{"formula": "rutile-structured TiO₂ with Ti-site Hf substitution (1 in 8 f.u.)", "case": "0% biaxially strained (001) layer, C2/m symmetry, axes in the ideal rutile setting, a ≤ b", "xc": "r2SCAN+rVV10", "remark": "this method missed its lab check; r2SCAN+rVV10 missed a lab check of how strain shifts anatase's soft mode; undoped rutile TiO2 comes out much too soft", "frequency of the soft mode polarized along a [cm-1]": 52, "soft phonon frequency for polarization along b [cm-1]": 52, "soft-mode frequency (E ∥ c) [cm-1]": 77, "fraction of the a-axis ionic permittivity due to the soft mode": 0.28, "soft-mode share of the b-axis lattice permittivity": 0.28, "relative weight of the soft mode in the phonon part of the permittivity (E ∥ c)": 0.55}
{"formula": "gas-phase reaction FeCl2 → FeCl + Cl", "xc": "a collision-limit estimate on CCSD(T)//PBE0-D3(BJ)", "remark": "not checked against measurements; a ground state's spin is unsure; a large T1 diagnostic", "maximum possible log10 k∞ at 200 °C, k∞ in s⁻¹": -37.6, "maximum possible log10 k∞ at 300 °C, k∞ in s⁻¹": -28.2, "maximum possible log10 k∞ at 400 °C, k∞ in s⁻¹": -21.5}
{"formula": "CH₃C(CH₃)O adsorbed on the Mo(110) surface", "xc": "r2SCAN+rVV10//rev-vdW-DF2", "remark": "the same calculation in rev-vdW-DF2 missed its lab check on binding energies", "adsorption free energy in the harmonic approximation at 200 °C and 10 Pa [eV]": -0.78, "adsorption free energy in the harmonic approximation at 300 °C and 10 Pa [eV]": -0.49, "adsorption free energy in the harmonic approximation at 400 °C and 10 Pa [eV]": -0.21}
{"formula": "the reaction O2* → 2 O* on Ru(0001) precovered with 1.9 (EtCp) per nm²", "case": "1.59 nm² cell", "xc": "r2SCAN+rVV10//rev-vdW-DF2", "remark": "not checked against measurements; an adsorbed state may be short-lived", "reaction energy E_rxn, non-interacting separate adsorbates [eV]": -3.63}
{"formula": "gas-phase abstraction Ir(MeCp)(chd) + CH3 → Ir(cyclo[C(CH2)CHCHCHCH])(chd) + CH4", "case": "chd: 1,3-cyclohexadiene", "xc": "ωB97X-D3(BJ)", "first reactant's reacting C–H bond length [Å]": 1.10, "C–H Mayer bond order in the first reactant (reacting bond)": 0.96, "atomic charge of Ir in the first reactant from Hirshfeld population analysis [e]": 0.15, "Hirshfeld (stockholder) charge on the carbon atom at the site of reaction in the first reactant [e]": -0.11}
{"formula": "amorphous In-Ga-Zn oxide (In:Ga:Zn = 3:1:1)", "case": "O atom (bonded to 3 In at 2.07 to 2.25 Å), defect-free, quenched sample 4", "xc": "LAK on r2SCAN geometries", "remark": "such values missed their lab check; a learned potential made the glass", "oxygen-17 quadrupolar coupling C_Q [MHz]": 4.53}
{"formula": "(101) face of alpha-cristobalite SiO₂ carrying 4.9 hydroxyls per square nanometre as single silanols", "case": "Cl atom (in Cl3HHfLaO2; bonded to Hf; one of 2 alike) of the adsorbed product of the step La-O-H* + HfCl4 → La-O-HfCl3* + HCl (earlier: LaCp3 binds at O-H and loses Cp as CpH, then H2O replaces the grafted group's Cp with OH, releasing CpH (twice)), coverage 0.61 × 10¹⁴ cm⁻²", "xc": "r2SCAN ΔSCF on r2SCAN+rVV10 geometries", "remark": "not checked against measurements; the product may have lower forms", "Cl 2p3/2 XPS chemical shift referenced to the Cl atom bonded to Hf in the free HfCl₄ molecule [eV]": -1.59, "initial-state contribution to the chlorine 2p3/2 chemical shift from chlorine bonded to hafnium in HfCl₄ vapour [eV]": -1.01, "screening term in ΔEB(Cl 2p3/2) relative to Hf-bound Cl in HfCl₄(g) [eV]": -0.58}
{"formula": "Al[MeC(NiPr)2](C₂H₅)₂ adsorbed on AlCo-terminated CoAl(110)", "case": "iPr-amd: N,N'-diisopropylacetamidinate", "xc": "rev-vdW-DF2", "remark": "this method missed its lab check on binding energies; some starts fell apart, so it may be short-lived", "adsorption free energy in the harmonic approximation at 200 °C and 10 Pa [eV]": 0.24, "adsorption free energy in the harmonic approximation at 300 °C and 10 Pa [eV]": 0.60, "adsorption free energy in the harmonic approximation at 400 °C and 10 Pa [eV]": 0.94}
{"formula": "gas-phase ion-pair formation e⁻ + MoCl4(PMe3)2 → MoCl4(PMe3)⁻ + PMe3⁺ + e⁻", "xc": "B2GP-PLYP-D3(BJ)//ωB97X-D3(BJ)", "remark": "not checked against measurements", "thermodynamic threshold (T = 0 K) [eV]": 6.62}
{"formula": "paired La_Hf and V_O at the 180° DW on (010) in o-HfO₂ (Pca2_1)", "case": "tetragonal distortion in antiphase across a Pbca-like boundary, polar layers not offset, net charge +1, pair at nonpolar parent coordinates (0, 0, 0) and (0.25, -0.25, -0.25), O site of coordination number 3, 53 Å² of boundary per pair, boundary motion with O traversing the cation plane", "xc": "HSE06 on r2SCAN+rVV10 geometries", "remark": "not checked against measurements", "energy barrier for moving the defect-free domain wall over the same wall area [eV]": 0.930}
{"formula": "thiophene adsorbed on W(110), with half a layer of O in threefold hollows (2×1)", "case": "molecular adsorbate, areal density 0.88 nm⁻²", "xc": "rev-vdW-DF2", "shortest S_ads–W_surf bond distance [Å]": 2.77}
{"formula": "HfZrO4", "sg": "Pc", "case": "C on O's site next to C on O's site, polar orthorhombic phase, Hf and Zr in alternate (001) planes, charge +2, at a 3-fold site of O, C1 symmetry, atom: the other of the defect's two C, with 1 C, 2 Hf and 1 Zr as neighbours", "xc": "r2SCAN meta-GGA", "on-site force constant along the stiffest axis (all other atoms fixed) [eV/Å²]": 81.2, "on-site force constant along the intermediate principal axis (all other atoms fixed) [eV/Å²]": 12.3, "on-site IFC (softest axis, other atoms fixed) [eV/Å²]": 4.20}
{"formula": "gas-phase dissociative ionization e⁻ + SbH2(vinyl) → SbH2⁺ + C2H3 + 2 e⁻", "xc": "r2SCAN-D4//ωB97X-D3(BJ)", "remark": "not checked against measurements", "thermodynamic threshold (T = 0 K) [eV]": 11.38}
{"formula": "bare Rh(111) surface", "case": "N atom (bonded to H and 2 C, and to Rh of the surface) of intact adsorbed HNMe2, coverage 1.01 × 10¹⁴ cm⁻²", "xc": "r2SCAN+rVV10", "interatomic distance between bonded N and H atoms [Å]": 1.02, "interatomic distance between bonded N and C atoms [Å]": 1.47, "N–Rh bond length to the surface [Å]": 2.15, "height relative to the topmost heavy atom of the surface before adsorption [Å]": 2.3}
{"formula": "monoclinic HfO2", "sg": "P21/c", "case": "As on Hf's site, net spin 0 μB at charge -3 and 1 μB at charge -4", "xc": "DD-r2SCAN", "remark": "one charge is never the lowest (negative U); the same atoms are lower as another defect; a lower electronic state was found; it has rearranged away from the named sites; one vibration describes it poorly; from an extrapolated curve; such values missed their lab check", "Huang–Rhys S of the final charge state -4 after a vertical transition at the geometry of charge state -3": 130}
{"formula": "(Zn, Sn)-codoped w-GaN with Zn on 8.33% and Sn on 8.33% of cation sites", "case": "stress-free, Ga₄₀Zn₄Sn₄N₄₈ SQS supercell, one configuration, monodomain", "xc": "HSE06 hybrid DFT", "remark": "the same calculation in r2SCAN+rVV10 missed its lab check", "d33 piezoelectric coefficient [pm/V]": 3.3, "d31 piezoelectric coefficient [pm/V]": -1.6, "d15 piezoelectric coefficient [pm/V]": -3.4, "thin-film piezoelectric coefficient d33,f along c, substrate-clamped [pm/V]": 2.42}
{"formula": "RhCl(PF₃)(ads) → RhCl(ads) + PF₃(ads) on mixed-terminated (Al/Rh) RhAl(110)", "xc": "RPBE//rev-vdW-DF2", "intrinsic activation energy of the surface step, from the adsorbed reactant [eV]": 0.78}
{"formula": "gas-phase dissociative ionization e⁻ + SnH(NMe2)2 → SnH(NMe2)⁺ + NMe2 + 2 e⁻", "xc": "r2SCAN-D4//ωB97X-D3(BJ)", "remark": "not checked against measurements", "thermodynamic threshold (T = 0 K) [eV]": 8.60}
{"formula": "the gas-phase dissociative electron attachment e⁻ + NHEt → MeCH=NH + H⁻", "case": "parent molecule: ethylaminyl radical", "xc": "CCSD(T)//ωB97X-D3(BJ)", "remark": "not checked against measurements", "thermodynamic threshold (T = 0 K) [eV]": 0.37}
{"formula": "TiN(001)–monoclinic HfO₂(010)–TiN(001) sandwich structure", "case": "O atom (bonded to 3 Hf at 2.01 to 2.25 Å; 2.8 Å from the defect's centre; 3.0 Å into the monoclinic HfO2(010) from the electrode's outer plane) at a Ti vacancy (in the electrode's outer plane) in a stack", "xc": "r2SCAN ΔSCF", "remark": "atoms' shifts narrowly missed their lab check; one small model of the interface; the stack has a lower, rebuilt form; the shift's zero is unsure by a few tenths of an eV", "O 1s core-level binding-energy shift ΔEB from the mean peak position 3 to 5.5 Å from the metal in monoclinic HfO₂(010) with the defect absent [eV]": -1.09}
{"formula": "unpassivated TiN(100) surface", "case": "etch step *Ti + *NH2 + HF(g) → *Ti-F + NH3(g) (HF turning NH2 into NH3; once the site has reacted with 2 HF), 1.16 nm² surface cell", "xc": "r2SCAN+rVV10", "zero-point energy contribution to the adsorption energy prior to reaction [eV]": 0.08, "ZPE correction to the reaction energy (separated reactants → separated products) [eV]": 0.02}
{"formula": "near-interfacial V_O in an amorphous Al₂O₃/In₃GaZn₂O₈ bilayer, both layers amorphous", "case": "at a depth of 1.4 Å in amorphous Al₂O₃ from interface 2, 3-fold coordinated by Al", "xc": "r2SCAN meta-GGA", "remark": "one site in one model; a nearby site is lower; a lower state of another sort isn't counted; includes a wider rearrangement of the stack; not converged with the cell's size; a lower structure may be missing; the same calculation in HSE06 missed its lab check", "effective correlation energy U (negative for negative-U behavior), charge state +1 [eV]": -1.00}
{"formula": "cubic boron arsenide", "case": "tin at the arsenic position (Sn_As), q = -1", "xc": "r2SCAN + T-matrix", "remark": "not checked against measurements", "frequency of resonant phonon scattering [THz]": 4.0}
{"formula": "the aqueous equilibrium [PtCl2(H2O)2] ⇌ [PtCl2(OH)(H2O)]⁻ + H⁺", "xc": "r2SCAN-D4/SMD//B3LYP-D4 with 12 explicit outer waters", "remark": "the same calculation in ωB97M-V/SMD missed its lab check; the method's mean absolute error on like measurements is 2.6 log units", "ionisation constant pKa at 25 °C": 3.1}
{"formula": "gaseous MoH2F4⁺", "case": "doublet, rearranged, cation of: tetrafluorodihydridomolybdenum", "xc": "ωB97X-D3(BJ)", "energy of zero-point vibrations [eV]": 0.713, "harmonic frequency of the softest vibrational mode [cm-1]": 110, "max. harmonic vib. freq. [cm-1]": 3905}
{"formula": "gas-phase reaction AlH2(EtCp) → AlH + cyclo[C(CH2CH3)CHCH2CHCH]", "xc": "transition-state theory on CCSD(T)//PBE0-D3(BJ) with Lindemann falloff", "remark": "the same calculation in ωB97M-V missed its lab check on main-group rates; a bond opens before this saddle, over an unknown barrier", "log10 of the upper-bound rate coefficient in s⁻¹ (300 °C, 100 Pa N₂ buffer gas)": -5.2}
{"formula": "amorphous In-Ga-Zn-O (In:Ga:Zn = 2:2:1)", "case": "O atom (bonded to 2 In and 1 Ga; 2.54 Å from the defect) at interstitial H (charge -1; as H on metal; nearest metals In at 1.8 Å, In at 2.1 Å, Ga at 3.3 Å, Zn at 3.4 Å and In at 3.6 Å)", "xc": "LAK on r2SCAN geometries", "remark": "such values missed their lab check; a learned potential made the glass; usually not the lowest form at this charge", "oxygen-17 quadrupolar coupling C_Q [MHz]": 4.99}
{"formula": "Al₂NiSc", "sg": "Cmcm, #63", "case": "(101) single crystal, transport along [101̄], fully diffuse surface scattering (p = 0)", "xc": "r2SCAN + a Boltzmann size-effect model", "remark": "not checked against measurements; its bulk resistivity comes from a calculation that missed its lab check", "resistivity of a 5 nm wide square wire at 295 K [uOhm cm]": 60.3, "resistivity of a 10 nm wide square wire at 295 K [uOhm cm]": 40.6, "resistivity of a 20 nm wide square wire at 295 K [uOhm cm]": 30.5}
{"formula": "aqueous etch step in which acetic acid breaks the Sn-O bond of the SnO₂ model cluster Sn(OH)₃-OSn(OH)₃", "case": "explicit solvation by 3 further H2O, 1 mol dm⁻³ etchant, mechanism in which the metal first coordinates the new ligand", "xc": "ωB97M-V/C-PCM//B3LYP-D4", "remark": "this method missed its lab check; includes the metal's uptake of water; the metal may hold too few waters; forms with a further bridge, which can be much lower, were left out", "Gibbs free energy of the reactant complex relative to the separated reactants at 25 °C [kJ/mol]": -59.2, "Gibbs free energy of the first transition state (Sn-O bond formation) relative to the separated reactants at 25 °C [kJ/mol]": -40.5, "ΔG(INT) relative to isolated reactants (bond unbroken, new metal-bound group other than H₂O, T = 25 °C) [kJ/mol]": -98.6, "Gibbs energy of the second transition state relative to the separated reactants (Sn-O forms and Sn-O breaks, 25 °C) [kJ/mol]": -47.0, "ΔG(separated reactants → product complex) at 25 °C [kJ/mol]": -68.0}
{"formula": "oxygen vacancy (V_O) in the vicinity of the HfO₂/Si(001) interface", "case": "4.2 Å into the amorphous HfO2 from interface 2, the lower (001) face of Si against HfO2, at a site bonded to 3 Hf, Fermi level at the VBM of Si, against O2 molecules", "xc": "HSE06 hybrid DFT", "remark": "one site in one model; not checked against measurements", "formation energy of the +1 charge state [eV]": 5.68, "formation energy of the 0 charge state [eV]": 6.62}
{"formula": "silicon (Si)", "case": "substitutional boron (B_Si), q = -1", "xc": "r2SCAN meta-GGA", "remark": "such values missed their lab check; one k-point can split like atoms by about 0.3 eV; the frozen core may make Si's shifts 10 to 20% too large", "initial-state Si 2p core-level binding-energy shift relative to the perfect crystal, averaged over 4 atoms 2.1 Å from the defect center [eV]": -0.32, "initial-state Si 2p core-level binding-energy shift relative to the perfect crystal, averaged over 12 atoms 3.8 Å from the defect center [eV]": -0.31}
{"formula": "V–Xe pair (neutral atoms, isolated)", "case": "lowest-energy state found, with respect to the isolated atoms", "xc": "scalar-relativistic Hartree-Fock", "remark": "not checked against measurements", "potential energy of interaction with the atoms 1.3 Å apart [eV]": 60.50, "potential energy of interaction with the atoms 1.4 Å apart [eV]": 42.88, "potential energy of interaction with the atoms 1.5 Å apart [eV]": 30.85, "potential energy of interaction with the atoms 1.6 Å apart [eV]": 22.40, "potential energy of interaction with the atoms 1.8 Å apart [eV]": 11.84, "potential energy of interaction with the atoms 2 Å apart [eV]": 6.229}